Calculated properties

## ZrNbO4 (space group P4/mmm)
MACE-MPA-0 (machine-learned potential) results
volume: 11.0 Å³/atom

## Pb3Mg3Sb2WO14 (space group P321, #150)
CHGNet 0.3.0 (machine-learned potential) results
remark: without LO-TO splitting
highest zone-center phonon: 694 cm-1

## TiSi3O8 (space group Immm)
DFT (r2SCAN) results
volume: 8.5 Å³/atom

## Nb3TaP4 (space group Cc, #9), Cc order with 50% unlike pairs
PET-OMat-S (machine-learned potential) results
volume: 16.1 Å³/atom